First-principles data

NbIrGe [P-42m] was studied in PET-OMat-S (machine-learned potential), where its C44 equals 60.39 GPa, its Poisson's ratio from the Hill-averaged bulk and shear moduli equals 0.338, its aggregate compressional wave velocity VP equals 4.863 km/s, its vt (polycrystal) equals 2.408 km/s and its elastic-constant Debye temperature TD equals 303.2 K.
Ag2 Mn1 O6 S1 [R3] was studied in SevenNet-0+D3(BJ) (machine-learned potential), where its C44 equals 8.23 GPa and its Poisson's ratio from the Hill-averaged bulk and shear moduli equals 0.406.
AgAu2AsTe4 [I-42m] was studied in PET-MAD-S 1.6 (machine-learned potential), where its C44 equals 10.22 GPa, its Poisson's ratio from the Hill-averaged bulk and shear moduli equals 0.417, its aggregate compressional wave velocity VP equals 2.882 km/s, its vt (polycrystal) equals 1.088 km/s and its elastic-constant Debye temperature TD equals 116.7 K.
Within EAM (force field), Al2 Co2 Ni1 [R3m] is found to have a C44 of 34.15 GPa, a Poisson's ratio from the Hill-averaged bulk and shear moduli of 0.365, an aggregate compressional wave velocity VP of 5.623 km/s, a vt (polycrystal) of 2.589 km/s and an elastic-constant Debye temperature TD of 372.3 K.
Ca1 Fe1 Os1 P2 [I-4m2] was studied in MACE-MPA-0 (machine-learned potential), where its C44 equals 56.40 GPa, its Poisson's ratio from the Hill-averaged bulk and shear moduli equals 0.216, its aggregate compressional wave velocity VP equals 4.767 km/s, its vt (polycrystal) equals 2.868 km/s and its elastic-constant Debye temperature TD equals 377.8 K.
Ti1 W2 [P6_3/mmc] was studied in EAM (force field), where its C44 equals 62.43 GPa, its Poisson's ratio from the Hill-averaged bulk and shear moduli equals 0.318, its aggregate compressional wave velocity VP equals 4.631 km/s, its vt (polycrystal) equals 2.393 km/s and its elastic-constant Debye temperature TD equals 303.3 K.
MnRu5Si4 [P4/mmm] was studied in PET-OMat-S (machine-learned potential) (remark: not the ground state), where its C44 equals 85.32 GPa, its Poisson's ratio from the Hill-averaged bulk and shear moduli equals 0.289, its aggregate compressional wave velocity VP equals 6.516 km/s, its vt (polycrystal) equals 3.548 km/s and its elastic-constant Debye temperature TD equals 503.7 K.
Within PET-OMAD-S (machine-learned potential), Ca3N2 [P63/mmc] is found to have a C44 of 42.51 GPa, a Poisson's ratio from the Hill-averaged bulk and shear moduli of 0.301, an aggregate compressional wave velocity VP of 6.545 km/s, a vt (polycrystal) of 3.491 km/s and an elastic-constant Debye temperature TD of 438.4 K.
Within EAM (force field), CoPt2Ni5 [I4/mmm] is found to have a C44 of 95.98 GPa, a Poisson's ratio from the Hill-averaged bulk and shear moduli of 0.353, an aggregate compressional wave velocity VP of 4.461 km/s, a vt (polycrystal) of 2.124 km/s and an elastic-constant Debye temperature TD of 313.6 K.
Nb2AuAl3 [R-3m] (on the lattice of Nb2NiAl3) was studied in MACE-MPA-0 (machine-learned potential), where its C44 equals 111.7 GPa, its Poisson's ratio from the Hill-averaged bulk and shear moduli equals 0.298, its aggregate compressional wave velocity VP equals 6.895 km/s, its vt (polycrystal) equals 3.701 km/s and its elastic-constant Debye temperature TD equals 498.1 K.
Ba2 Cu1 Ge3 Pt4 [P-4m2] was studied in PET-MAD-S 1.6 (machine-learned potential), where its C44 equals 40.46 GPa, its Poisson's ratio from the Hill-averaged bulk and shear moduli equals 0.362, its aggregate compressional wave velocity VP equals 3.542 km/s, its vt (polycrystal) equals 1.647 km/s and its elastic-constant Debye temperature TD equals 201.9 K.
Within HSE06, ordered Mg0.25Zn0.75Se [P-43m] is found to have a C44 of 34.29 GPa, a Poisson's ratio from the Hill-averaged bulk and shear moduli of 0.312, an aggregate compressional wave velocity VP of 4.445 km/s, a vt (polycrystal) of 2.323 km/s and an elastic-constant Debye temperature TD of 268.4 K.
Ir3 Zn4 [R-3m] was studied in SevenNet-l3i5 (machine-learned potential), where its C44 equals 39.17 GPa, its Poisson's ratio from the Hill-averaged bulk and shear moduli equals 0.371, its aggregate compressional wave velocity VP equals 4.394 km/s, its vt (polycrystal) equals 1.989 km/s and its elastic-constant Debye temperature TD equals 268.2 K.
Hf1 In5 Rh1 [P4/mmm] was studied in PET-OMat-S (machine-learned potential), where its C44 equals 32.94 GPa, its Poisson's ratio from the Hill-averaged bulk and shear moduli equals 0.340, its aggregate compressional wave velocity VP equals 3.598 km/s, its vt (polycrystal) equals 1.772 km/s and its elastic-constant Debye temperature TD equals 210.9 K.
Within PET-MAD-S 1.6 (machine-learned potential), Ag3 F7 Zr1 [R3m] is found to have a C44 of 16.49 GPa, a Poisson's ratio from the Hill-averaged bulk and shear moduli of 0.385, an aggregate compressional wave velocity VP of 3.649 km/s, a vt (polycrystal) of 1.580 km/s and an elastic-constant Debye temperature TD of 220.1 K.
LaCuO2 [P63/mmc] was studied in SevenNet-0 (machine-learned potential), where its C44 equals 10.92 GPa and its Poisson's ratio from the Hill-averaged bulk and shear moduli equals 0.387.